At the r2SCAN+rVV10 level, bis(ethylbenzene)molybdenum adsorbed on hydroxylated monoclinic ZrO2(-111), with 4.5 bridging OH per nm² (1.33 nm² cell) shows a minimum H(molecule)–Zr(surface) distance of 2.59 Å and a Bader charge of the adsorbate of 0.02 e.